Simulation summary

According to LAK on r²SCAN geometries, an O atom (bonded to 3 Ga; 2.60 Å from the defect) at interstitial H (charge -1; as H on metal; nearest metals Ga at 1.5 Å, Zn at 1.7 Å, Ga at 2.9 Å, Ga at 3.3 Å and Ga at 3.4 Å) in amorphous InGaZnO_x (In/Ga/Zn molar ratio 1/4/1) (remark: such values missed their lab check; a learned potential made the glass; usually not the lowest form at this charge) has a C_Q(¹⁷O) of 5.54 MHz.
According to B2GP-PLYP-D3(BJ)//ωB97X-D3(BJ), gaseous SeHCl (name: chlorohydridoselenium) (remark: not checked against measurements) has a VIE of 9.48 eV, an ionization energy (adiabatic) of 9.41 eV, a vertical EA of 0.34 eV and a VDE of the anion of 3.03 eV.
According to r2SCAN, an O atom (bonded to 4 Zn; 3.19 Å from the defect) at an O vacancy (charge 0; the missing O was bonded to 1 In, 1 Ga and 1 Zn; nearest metals Ga at 1.5 Å, Zn at 1.7 Å, In at 2.4 Å, Zn at 3.2 Å and In at 3.7 Å) in amorphous InGaZnO_x (In/Ga/Zn molar ratio 5/1/6) (remark: not checked against measurements; a learned potential made the glass; with the core hole its sign may differ) has an initial-state ΔBE(O 1s) vs. the O mean in the defect-free film of 0.21 eV and an O 1s BE shift (initial state only, same atom, defective minus pristine) of -0.01 eV.
According to HSE06 on r²SCAN geometries, an In atom (bonded to 5 O; 3.79 Å from the defect) at an O vacancy holding one H (charge -1; as H on metal; the missing O was bonded to 1 Ga and 2 Zn; nearest metals Zn at 1.8 Å, Zn at 2.5 Å, Ga at 2.7 Å, Zn at 3.4 Å and Ga at 3.8 Å) in low-density amorphous InGaZnO4 (5.53 g/cm³) (remark: such values missed their lab check, which had only other elements; a learned potential made the glass; metals trap two of the electrons, and in HSE06 such forms are almost never as stable as charge +1) has a quadrupole coupling constant C_Q of ¹¹⁵In of -284 MHz.
At the r2SCAN level, wurtzite GaN with Ca on 16.7% of the cation sites and Zr on 16.7% of the cation sites (stress-free, one quasi-random Ga32Ca8Zr8N48 cell) (remark: not checked against measurements) shows a longitudinal wave velocity along the c axis at constant electric displacement of 6.61 km s⁻¹.
At the rev-vdW-DF2 level, OCCHCO adsorbed on Ru(10-11) (remark: this method missed its lab check) shows a formation energy relative to H2O(g), CH4(g) and H2(g) of 2.62 eV.
At the LDA level, the P21/c monoclinic phase of ZrO2 with Ce dopants occupying 6.25% of cation sites (film constrained in plane to the (111) net of the polar phase, biaxially strained by +2%, own lowest-energy orientation, alloy modeled by one Zr30Ce2O64 SQS) (remark: not checked against measurements) shows a one third of the trace of the static dielectric tensor at fixed strain of 21.9, a static permittivity normal to the film at fixed strain, with its long axis at about 55° to the film's normal, its twofold axis at about 55° to the film's normal and the normal within its obtuse angle of 22.5, a mean electronic dielectric constant of 5.63, a minimum principal value of the static relative permittivity tensor at fixed strain of 19.0, an intermediate principal component of the static permittivity tensor (clamped) of 22.7 and a greatest principal value of the static relative permittivity tensor at zero strain change of 24.0.
According to PBEsol + Landauer transport, (110)-twinned MnP-type NiSi with Si replaced by Mn at the twin boundary (areal solute density 1.47 atoms/nm²) (remark: the same calculation in r2SCAN missed its lab check on pure metals' clean boundaries; what a magnetic solute adds depends strongly on the functional; may not be converged) has a spin-up specific resistance of 2.56 fΩ m² and a spin-down channel area-specific resistance of 2.69 fΩ m².